| Compound | Space group | Functional | Result |
|---|---|---|---|
| Sr5Fe4MoO15 | C2/m | r2SCAN + SOC | magnetocrystalline anisotropy K 0.012 MJ/m³; magnetocrystalline anisotropy energy 0.0057 meV per magnetic atom |
| hexagonal Zr₆CrBi₂ | #189 | r2SCAN + SOC | magnetocrystalline anisotropy K 0.21 MJ/m³; magnetocrystalline anisotropy energy 0.27 meV per magnetic atom |
| monoclinic Cr₃Se₂S₂ | #12 | r2SCAN + SOC | magnetocrystalline anisotropy K 0.21 MJ/m³; magnetocrystalline anisotropy energy 0.057 meV per magnetic atom; μ₀H_a 0.59 T; dimensionless magnetic hardness (κ) 0.57; theoretical (BH)_max 162 kJ/m³ |
| Ni12ZnGa3 | P4/mmm | r2SCAN + SOC | magnetocrystalline anisotropy K -0.011 MJ/m³; magnetocrystalline anisotropy energy -0.0010 meV per magnetic atom |
| rhombohedral InTi₄Te₈ | #166 | r2SCAN + SOC | magnetocrystalline anisotropy K 0.057 MJ/m³; magnetocrystalline anisotropy energy 0.14 meV per magnetic atom |
| Fe2Rh | Cmcm | r2SCAN + SOC | magnetocrystalline anisotropy K 0.051 MJ/m³; magnetocrystalline anisotropy energy 0.0061 meV per magnetic atom |
| AgCrF4 | Pmna | r2SCAN + SOC | magnetocrystalline anisotropy K 0.014 MJ/m³; magnetocrystalline anisotropy energy 0.0068 meV per magnetic atom |
| HfTi3Fe2 | P4/mmm | r2SCAN + SOC | magnetocrystalline anisotropy K -0.90 MJ/m³; magnetocrystalline anisotropy energy -0.26 meV per magnetic atom |
| monoclinic TiV₆Cr₂ | #12 | r2SCAN + SOC | magnetocrystalline anisotropy K 0.016 MJ/m³; magnetocrystalline anisotropy energy 0.0030 meV per magnetic atom |
| Ti2FeCoSb2 | P-4m2 | r2SCAN + SOC | magnetocrystalline anisotropy K 0.17 MJ/m³; magnetocrystalline anisotropy energy 0.11 meV per magnetic atom |
| tetragonal CoPdAu | #129 | r2SCAN + SOC | magnetocrystalline anisotropy K 1.46 MJ/m³; magnetocrystalline anisotropy energy 0.40 meV per magnetic atom; μ₀H_a 6.3 T; dimensionless magnetic hardness (κ) 2.33; theoretical (BH)_max 67 kJ/m³ |
| Mn2ZnN | C2/m | r2SCAN + SOC | magnetocrystalline anisotropy K 0.0065 MJ/m³; magnetocrystalline anisotropy energy 0.0010 meV per magnetic atom |
| rhombohedral La₂Mn₂Zn₁₅ | #166 | r2SCAN + SOC | magnetocrystalline anisotropy K -0.099 MJ/m³; magnetocrystalline anisotropy energy -0.097 meV per magnetic atom |
| orthorhombic Zr₃Co₂ | #71 | r2SCAN + SOC | magnetocrystalline anisotropy K 0.0005 MJ/m³; magnetocrystalline anisotropy energy 0.0001 meV per magnetic atom |
| tetragonal LaCoNiAs₂ | #119 | r2SCAN + SOC | magnetocrystalline anisotropy K -0.16 MJ/m³; magnetocrystalline anisotropy energy -0.087 meV per magnetic atom |
| hexagonal FeNi₆Zn₂ | #189 | r2SCAN + SOC | magnetocrystalline anisotropy K 0.23 MJ/m³; magnetocrystalline anisotropy energy 0.036 meV per magnetic atom; μ₀H_a 0.91 T; dimensionless magnetic hardness (κ) 0.85; theoretical (BH)_max 79 kJ/m³ |
| ZrCr2 | Cmcm | r2SCAN + SOC | magnetocrystalline anisotropy K 0.25 MJ/m³; magnetocrystalline anisotropy energy 0.040 meV per magnetic atom |
| tetragonal MnFeAl₂ | #139 | r2SCAN + SOC | magnetocrystalline anisotropy K -0.30 MJ/m³; magnetocrystalline anisotropy energy -0.050 meV per magnetic atom |
| monoclinic Co₄Ni₂Pd₃ | #12 | r2SCAN + SOC | magnetocrystalline anisotropy K 0.17 MJ/m³; magnetocrystalline anisotropy energy 0.020 meV per magnetic atom; μ₀H_a 0.41 T; dimensionless magnetic hardness (κ) 0.44 |
| trigonal MnFe₅Ge₃ | #162 | r2SCAN + SOC | magnetocrystalline anisotropy K 0.13 MJ/m³; magnetocrystalline anisotropy energy 0.015 meV per magnetic atom; μ₀H_a 0.27 T; dimensionless magnetic hardness (κ) 0.34; theoretical (BH)_max 194 kJ/m³ |
| orthorhombic V₆MnFe₅ | #71 | r2SCAN + SOC | magnetocrystalline anisotropy K 0.012 MJ/m³; magnetocrystalline anisotropy energy 0.0009 meV per magnetic atom |
| orthorhombic Ti₆Co₅Zn | #71 | r2SCAN + SOC | magnetocrystalline anisotropy K 0.0076 MJ/m³; magnetocrystalline anisotropy energy 0.0016 meV per magnetic atom; μ₀H_a 0.063 T; dimensionless magnetic hardness (κ) 0.32; theoretical (BH)_max 12 kJ/m³ |
| tetragonal ScZrFe₂ | #123 | r2SCAN + SOC | magnetocrystalline anisotropy K 0.14 MJ/m³; magnetocrystalline anisotropy energy 0.031 meV per magnetic atom; μ₀H_a 0.80 T; dimensionless magnetic hardness (κ) 0.95; theoretical (BH)_max 40 kJ/m³ |
| tetragonal HfNi₁₂Ga₃ | #123 | r2SCAN + SOC | magnetocrystalline anisotropy K -0.15 MJ/m³; magnetocrystalline anisotropy energy -0.025 meV per magnetic atom |